Calculated properties

r2SCAN meta-GGA run on tetragonal FePtSb₂Ti₂ (I4̄2d) finished: density-of-states mass of conduction electrons = 1.4 m0, CB effective density of states at 300 K = 4.2e+19 cm⁻³, energy separation to the next conduction band = 0.00 eV, hole effective mass mp* = 1.8 m0, density-of-states mass md* for holes = 4.6 m0, effective density of states at the valence band edge at 300 K = 2.5e+20 cm⁻³